Computed values

- near-interfacial V_O defect with one H atom added, a-SiO2 on a-InGaZnO4, model #2, 5.7 Å from interface 2 on the amorphous SiO2 side: hybrid DFT (HSE06) (remark: one site in one model) net spin moment (charge state 0) 1 μB, length of the H atom's shortest bond, to Si (charge state 0) 1.466 Å, intrinsic atomic orbital (IAO) charge of the H atom (charge state 0) -0.16 e, largest Hirshfeld spin of one atom, on Si (charge state 0) 0.59 μB